DFT results

Crystal; Symmetry; System; experiment; Method; Result
Cu3In2AlO6(100) surface; C2/m, no. 12; film thickness 15.2 Å; -; DFT-PBEsol; valence band maximum below the vacuum level 5.01 eV
β-tin Si; I41/amd; neutral Si vacancy, 32-atom cell, from the pure elements; Si (Fd-3m): vacancy formation energy 3.85 eV (neutral vacancy); SCC-DFTB (tight binding); E_form 1.25 eV
ordered Zr0.75Ti0.25S2; -; 2D slab; -; DFT-r2SCAN; "mean distance to the closest neighbouring atom 2.499 angstrom; geometric thickness (center to center of the outermost atoms) 2.914 angstrom; lattice constant a 6.282 angstrom; b lattice parameter 7.263 angstrom; average distance from Zr to its 6 nearest neighbors 2.562 angstrom"
Y5Ir3; P4/ncc; La substituting for Y (10-fold site), 1 in 20; -; DFT-r2SCAN; ΔE_sub 0.50 eV